DFT results

PBEsol ΔSCF on r2SCAN+rVV10 geometries predicts that a surface Cu atom (bonded to H and 9 Cu; level with the adsorbate-free surface's top heavy atom; one of 3 alike) beside the adsorbed product of the step NMe2* → MeN=CH2* + H* (earlier: NMe2 is adsorbed alone) on bare Cu(111) (coverage 1.14 per nm²) (remark: its lab check passed, but had no case like this; the product may have lower forms) has a core-level Cu 2p3/2 binding energy (from the Fermi level, calibrated to one measured line) of 932.74 eV and a core-level Cu 2p3/2 binding-energy shift (relative to the substrate's own line) of -0.07 eV.